DFT results

Crystal; Symmetry; Theory; Result
ZnInAsTe; R3m, no. 160; r2SCAN+rVV10; formation energy from the elements -0.44 eV atom⁻¹
chalcopyrite CuBSe2; -; HSEsol; "calculated smallest direct band-gap energy Eg,dir 2.26 eV; density 5.84 g/cc; decomposition energy (negative if stable) -30 meV per atom"
ZrMoGe; Pnma, no. 62; r²SCAN; "Fermi velocity (RMS average) 3.87 10⁵ m/s; ωp,a 3.31 eV; Drude plasma frequency for E ∥ b 2.51 eV; c-axis plasma frequency 3.06 eV"
Mg2Hg2TeSe3; C2; HSEsol; total magnetic moment per atom 0.00 μB per atom